## FeIr9Sn8 in C2/m, dopants on nearby sites
DFT (PBEsol) results
shortest distance between the two Fe atoms: 3.361 Å

## Ca3FeN3 in Cmcm
DFT (PBEsol) results
longitudinal speed of sound in a polycrystal: 6.565 km/s
transverse speed of sound in a polycrystal: 3.695 km/s
elastic Debye temperature: 500.2 K

## Al4NiPtRu2 in R-3m
DFT (PBEsol) results
formation energy: -0.8 eV/atom

## Al3CoLa3Si2, slab cut parallel to the (10-10) plane, thickness ≈ 12 Å, indices referred to the ordered cell, Y substituted for the outermost La
rMS-RPBEl results
work function: 3.1 eV

## Ti2Ni2Ag in P4/mbm
DFT (r2SCAN) results
density of states within about 0.4 eV of the Fermi level: 0.747 states/eV per atom

## Ga2Se6Zn3 in R3, In atom occupying a Zn lattice site (In_Zn), 1/9 substitution
PET-OMAD-S (machine-learned potential) results
substitution energy: 0.7 eV

## O2PdRa in Cmcm
hybrid DFT (HSE06) results
lattice constant a: 5.987 Å
lattice constant b: 9.340 Å
lattice constant c: 5.344 Å

## Fe4CoPt in P2/m
SevenNet-l3i5 (machine-learned potential) results
volume: 12 Å³/atom

## Al2Co in P4/mmm, Si atom occupying an Al lattice site (Si_Al), 1/16 substitution
r²SCAN+SOC results
remark: doubtful: it includes the strain energy of another functional's geometry
substitution energy: 0.3 eV

## AuSb3Sn4 in Pmn21
DFT (PBEsol) results
volume: 34 Å³/atom

## Pd2PrSi2 in I4/mmm
DFT (r2SCAN) results
remark: not the ground state; doubtful: the cell isn't fully relaxed
net magnetic moment: 0.5 μB/atom

## scandium thiophosphate, neutral S vacancy defect (v_S) (site 2 of 4) in a sheet, 36 atoms/cell
r²SCAN+D3(BJ)-ATM results
remark: doubtful
electron affinity: 4.5 eV

## LaRhSi2 in C2/c
DFT (PBEsol) results
density of states within about 0.4 eV of the Fermi level: 0.550 states/eV per atom

## AsHfRh (10-10) in P-62m, 5.7 Å thick film
DFT (r2SCAN) results
work function: 3.8 eV

## CuPd2Ta in I4/mmm
r²SCAN-L results
density of states within about 0.2 eV of the Fermi level: 0.526 states/eV per atom
mean Fermi velocity: 2.661 10⁵ m/s

## davemaoite (monocalcium silicate) in Pm-3m, Ti atom occupying a Ca lattice site (Ti_Ca), 1/8 substitution
DFT (r2SCAN) results
lattice constant a: 3.566 Å
mean distance from the doped site to its 12 nearest neighbours: 2.511 Å
change in volume per atom: -0.411 %